Q: What does r2SCAN give for tetragonal Cu₁₅RhB₁₆S₃₂ (P-4)?
A: The electronic part of the relative permittivity at the r²SCAN level is 8.49.

Task: estimate the r2SCAN result for monoclinic Na₂Sr₃(O₂)₄ (C2/c).
Answer: electronic part of the relative permittivity at the r²SCAN level 2.82

Task: estimate the r2SCAN result for rock-salt MgS.
Answer: electronic part of the relative permittivity at the r²SCAN level 4.90
Measurements on it find an electronic permittivity of 5.11 (rock-salt).

Q: What does r2SCAN give for monoclinic KCuHfSe₃ (potassium copper hafnium selenide) (P2₁/m)?
A: The electronic part of the relative permittivity at the r²SCAN level is 6.64.

Q: What does r2SCAN give for orthorhombic TlCuCd₂S₄ (thallium copper cadmium sulfide) (Pmn2₁)?
A: The electronic part of the relative permittivity at the r²SCAN level is 11.16.

Q: What does r2SCAN give for tetragonal LiLuO₂ (lithium lutetium oxide) (I4₁/amd)?
A: The electronic part of the relative permittivity at the r²SCAN level is 3.65.

Q: What does r2SCAN give for trigonal Ca₂₃HgSb₈(BO₃)₈ (P3)?
A: The electronic part of the relative permittivity at the r²SCAN level is 5.43.

Task: estimate the r2SCAN result for wurtzite CdTe (P6₃mc).
Answer: electronic part of the relative permittivity at the r²SCAN level 7.28
As measured, CdTe (F-43m) has an electronic permittivity of 7.13.

Task: estimate the r2SCAN result for tetragonal Sr₂MgMoO₆ (strontium magnesium molybdenum oxide) (I4/m).
Answer: electronic part of the relative permittivity at the r²SCAN level 4.42

Q: What does r2SCAN give for rhombohedral In₇AsP₆ (R3)?
A: The electronic part of the relative permittivity at the r²SCAN level is 9.97.

Q: What does r2SCAN give for orthorhombic K₂SiAs₂ (Ibam)?
A: The electronic part of the relative permittivity at the r²SCAN level is 5.62.

Task: estimate the r2SCAN result for tetragonal BaAg₂SiS₄ (I-42m).
Answer: electronic part of the relative permittivity at the r²SCAN level 5.62

Task: estimate the r2SCAN result for triclinic SbTe₂F₆ (P-1).
Answer: electronic part of the relative permittivity at the r²SCAN level 3.53

Q: What does r2SCAN give for SiSe2 (P21/c)?
A: The electronic part of the relative permittivity at the r²SCAN level is 5.17.

Q: What does r2SCAN give for GaAl3Sb4 (P-43m)?
A: The electronic part of the relative permittivity at the r²SCAN level is 11.19.

Q: What does r2SCAN give for monoclinic Al₂Si₂Te₇ (C2)?
A: The electronic part of the relative permittivity at the r²SCAN level is 7.63.

Task: estimate the r2SCAN result for Mg3BN3 (P4/mmm).
Answer: electronic part of the relative permittivity at the r²SCAN level 4.65

Q: What does r2SCAN give for hexagonal AlSF (P-6m2)?
A: The electronic part of the relative permittivity at the r²SCAN level is 3.38.

Q: What does r2SCAN give for Tl4TiO4 (I-4)?
A: The electronic part of the relative permittivity at the r²SCAN level is 6.36.